Sc5SeS4 [R-3m], (10-110) surface by r2SCAN => NH$_{3}$ adsorption energy ΔE$_{ads}$ in the molecular state from r2SCAN -0.95 eV